DFT results

Crystal & Case & Theory & Remark & Core-level Zn 2p3/2 binding-energy shift (relative to the substrate's own line) [eV] \\
\hline
bare wurtzite ZnO(10-10) & surface Zn atom (bonded to 3 O, and to Cl of the adsorbate; level with the adsorbate-free surface's top heavy atom) beside reacted SiMe3Cl (split into C3H9Si (on O) and Cl (on Zn)), coverage 0.75 per nm² & PBEsol ΔSCF on r²SCAN+rVV10 geometries & its lab check passed, but had no case like this; other products may be lower & 0.29 \\